V2GeO4F2 (Pnma), +2% biaxial strain in the (100) plane by PET-OMat-S (machine-learned potential) -> strain energy 4.350 meV per atom, average in-plane normal stress (+ tensile, − compressive) 2.828 GPa
TiZrPb₂O₆ (Pmm2, no. 25), +1.5% isotropic strain within the (010) plane by r2SCAN -> strain energy 2.983 meV per atom, average in-plane normal stress (+ tensile, − compressive) 2.632 GPa
Ag₃Li (P6₃/mmc, no. 194), +3% isotropic strain within the (0001) plane by LDA (VWN) (remark: doubtful: it includes the strain energy of another functional's geometry) -> strain energy 23.30 meV per atom
Mg₂SSe (P4/mmm, no. 123), +0.75% [110] uniaxial strain by MACE-MPA-0 (machine-learned potential) -> strain energy 0.349 meV per atom, uniaxial stress (+ tensile, − compressive) 0.761 GPa
WSSe (P-6m2, no. 187), (0001)-plane biaxial strain: -3%, cell clamped out of plane by SevenNet-0+D3(BJ) (machine-learned potential) -> strain energy 28.15 meV per atom, average in-plane normal stress (+ tensile, − compressive) -8.319 GPa
PdNi3Si4 (Pm), -1.5% biaxial strain in the (001) plane by PET-OMat-S (machine-learned potential) -> strain energy 4.478 meV per atom, average in-plane normal stress (+ tensile, − compressive) -3.695 GPa
MoSSe (P-6m2, no. 187), +1.6% isotropic strain within the (0001) plane by GFN1-xTB (tight binding) (remark: doubtful: it relaxed to a cell whose proportions differ from the given one's by over 8%) -> strain energy 5.041 meV per atom, average in-plane normal stress (+ tensile, − compressive) 2.578 GPa
SnIn₂Ag₃ (P4/mmm, no. 123), +0.75% [100] uniaxial strain by MACE-MPA-0 (machine-learned potential) -> strain energy 0.084 meV per atom, uniaxial stress (+ tensile, − compressive) 0.164 GPa
chalcopyrite InCuSe₂ (I-42d, no. 122), +1.5% isotropic strain within the (001) plane by PBEsol -> strain energy 1.929 meV per atom, average in-plane normal stress (+ tensile, − compressive) 0.895 GPa
6H-ZnS (P6₃mc, no. 186), +0.8% isotropic strain within the (0001) plane by Stillinger-Weber (force field) -> strain energy 0.734 meV per atom, average in-plane normal stress (+ tensile, − compressive) 0.738 GPa
Hg₂Zn₂S₃Se (Pmm2, no. 25), -0.8% [100] uniaxial strain by PBE -> strain energy 0.363 meV per atom, uniaxial stress (+ tensile, − compressive) -0.478 GPa
Ti₃Nb₅N₈ (P2/m, no. 10), -2% [010] uniaxial strain by PBEsol -> strain energy 4.563 meV per atom, uniaxial stress (+ tensile, − compressive) -6.985 GPa
MoSTe (R3m, no. 160), -1.2% isotropic strain within the (0001) plane by PBE+D3(BJ) -> strain energy 3.919 meV per atom, average in-plane normal stress (+ tensile, − compressive) -2.613 GPa
W₂Ta₃C₅ (Immm, no. 71), (001)-plane biaxial strain: +1%, cell clamped out of plane by MACE-MPA-0 (machine-learned potential) -> strain energy 5.732 meV per atom, average in-plane normal stress (+ tensile, − compressive) 8.192 GPa
SnGeO₄ (P2₁/c, no. 14), -1.6% isotropic strain within the (001) plane by PET-MAD-S 1.6 (machine-learned potential) -> strain energy 7.633 meV per atom, average in-plane normal stress (+ tensile, − compressive) -8.035 GPa
RuTiSi (Pnma, no. 62), under +4.5% shear between [001] and [010] by PET-OMat-S (machine-learned potential) -> strain energy 8.013 meV per atom, shearing stress 3.891 GPa